PBE linear response predicts that CaMnAs2 in P21/m (transition: Néel) has a linear-response Curie–Weiss temperature ΘCW of -3234 K.